TASK on r²SCAN+rVV10 geometries gives HfS2 (P-3m1) with 4.17% of the Hf sites occupied by V (6.2×10²⁰ cm⁻³) (layered crystal in bulk form, neutral dopant superlattice, r2SCAN+rVV10 cell parameters of the undoped host, SOC excluded) (remark: not checked against measurements) a computed mean position of the second-lowest majority-spin V d level in the band gap above the VBM of 0.66 eV, a computed bottom of the second-lowest majority-spin V d level in the gap (above the valence band edge) of 0.63 eV, a computed top of the second-lowest majority-spin V d level in the gap (above the valence band edge) of 0.67 eV, an occupancy of the next-to-lowest majority-spin V d level within the gap of 0.0 % and a share on V of the second-lowest majority-spin V d level in the gap of 81 %.